DFT results

r2SCAN run on orthorhombic TaS₂F (Imma) finished: mass density = 4.736 g/cm³, average nearest-neighbor distance ⟨dNN⟩ = 2.234 angstrom, unit-cell parameter a = 6.294 angstrom, length of lattice vector b = 9.505 angstrom, length of lattice vector c = 6.190 angstrom, S-site bond length averaged over the 2 nearest neighbours = 2.325 angstrom